Simulation summary

Task: estimate the MACE-MPA-0+D3(BJ) (machine-learned potential) result for KInO2 [P63/mmc].
Answer: shear modulus (Hill average) 46.35 GPa, Young's modulus (Hill average) 117.9 GPa, elastic constant C11 172.9 GPa, elastic constant C12 66.94 GPa, elastic constant C13 39.57 GPa and elastic constant C33 145.9 GPa

Task: estimate the BLYP result for ordered LiBiSe₀.₂₅S₀.₇₅ [Cm, #8] (remark: doubtful: it includes the strain energy of another functional's geometry).
Answer: formation energy -0.8 eV/atom

Q: What does r2SCAN+D3(BJ) give for the point defect V_Na (q = 0) in FrNa₂SbS₄ [I4̄2m, #121] (32-atom cell)?
A: The calculated widest gap near the Fermi level is 2.722 eV and the calculated gap between filled and empty levels is 0.000 eV.

Q: What does LDA give for Si substituting for P (site 5 of 6) in Ga4P3As [Pm] (1 in 12)?
A: The calculated widest gap near the Fermi level is 0.884 eV and the calculated gap between filled and empty levels is 0.000 eV.
In experiments on GaP0.75As0.25 (alloy, F-43m), the band gap is 2.12 eV (300 K, indirect, single-crystal epitaxial film, optical measurement).

Q: What does r2SCAN+SOC give for the point defect Bi_Ge in Ti₂PtNiGe₂ [P4̄m2, #115] (1 in 8) (remark: doubtful: it includes the strain energy of another functional's geometry)?
A: The substitution energy is 1.9 eV.

Task: estimate the HISS result for Cu₂CdSnSTe₃ [Cm, #8].
Answer: calculated gap between filled and empty levels 1.195 eV

Q: What does HISS give for ordered CsFe₂Sb₀.₅P₁.₅ [Amm2, #38] (remark: doubtful: it includes the strain energy of another functional's geometry)?
A: The energy of mixing from CsFe2P2 and CsFe2Sb2 in the I4/mmm structure is 233.3 meV/atom.

Task: estimate the EV93 result for the point defect V_Se (q = 0) in a sheet of InSbSeTe₂ (35-atom cell) (remark: doubtful).
Answer: ionization potential 4.7 eV

Task: estimate the r2SCAN result for the point defect Pt_W (q = 0) (next to 4 Cu and 8 Pt) in W₂CoPt₄Cu [P4/mmm, #123] (32-atom cell).
Answer: density of states within about 0.4 eV of the Fermi level 0.893 states/eV per atom, net spin moment of the cell 0.000 μB and largest spin moment on one atom 1.903 μB

Q: What does MACE-MPA-0 (machine-learned potential) give for the (010) surface of VNiSi [Pnma] (5.3 Å film)?
A: The surface energy is 2.5 J/m2.

Q: What does r2SCAN+SOC give for RuRhGa₂ [P4/mmm, #123]?
A: The density of states within about 0.4 eV of the Fermi level is 0.390 states/eV per atom.

Q: What does SevenNet-l3i5 (machine-learned potential) give for the point defect Ta_Hf (q = 0) (site 3 of 3) in Hf₃Zr₂TaN₆ [P3m1, #156] (48-atom cell, from the pure elements)?
A: The formation energy is 1.4 eV.

Q: What does r2SCAN give for the point defect V_Hf (q = 0) in Ti₂Al₂Hf₂C₅ [R3̄m, #166] (33-atom cell) (remark: doubtful: the average over energy may be far from the value at the Fermi level itself, and can even change the other way)?
A: The density of states within about 0.4 eV of the Fermi level is 0.198 states/eV per atom.

Q: What does HSE03+SOC give for YScO₃ [R3̄, #148]?
A: The calculated smallest direct gap is 6.077 eV.

Q: What does HSE06 give for ScCoFeGe₂ [I4̄m2, #119]?
A: The calculated band gap is 0.0 eV.

Task: estimate the HSE06 result for the point defect Co_Pd (next to 2 Au and 10 Pd) in Pd₇Au [Fm3̄m, #225] (1 in 28) (remark: doubtful).
Answer: substitution energy -2.5 eV